{"formula": "ScAl", "sg": "Pm-3m", "case": "B interstitial defect, B₂H₆ and H₂ partial pressures of 1 bar each, compound formation neglected", "xc": "PBEsol on rescaled r²SCAN geometries", "remark": "not checked against measurements; beyond the dilute limit, so only a formal value", "log10 of the solubility in B atoms per host atom (800 °C)": 0.8}
{"formula": "Hf", "sg": "P63/mmc", "case": "interstitial B, under 1 bar each of B2H6 and H2, if no compound forms", "xc": "RPBE on rescaled r²SCAN geometries", "remark": "the same calculation in r2SCAN missed its lab check on heats of solution; beyond the dilute limit, so only a formal value", "log10 of the solubility in B atoms per host atom (100 °C)": 13.6, "log10 of the solubility in B atoms per host atom (400 °C)": 9.8, "log10 of the solubility in B atoms per host atom (800 °C)": 8.2}
{"formula": "Ta₂AlC", "sg": "P6₃/mmc", "case": "B interstitial defect, host C forced off its site and replaced there by B, exposed to 1 bar B₂H₆ + 1 bar H₂, compound formation suppressed", "xc": "PBEsol on rescaled r²SCAN geometries", "remark": "not checked against measurements; the lowest interstitial has a host atom off its site, which may take a high barrier to reach; in the undisturbed crystal it would dissolve less, bind to vacancies more strongly and perhaps move faster; beyond the dilute limit, so only a formal value", "log10 of the solubility in B atoms per host atom (800 °C)": 0.3}
{"formula": "VSi₂", "sg": "P6₂22", "case": "B interstitial defect, B₂H₆ and H₂ partial pressures of 1 bar each, compound formation neglected", "xc": "r²SCAN", "remark": "not checked against measurements; beyond the dilute limit, so only a formal value", "log10 of the solubility in B atoms per host atom (800 °C)": -1.3}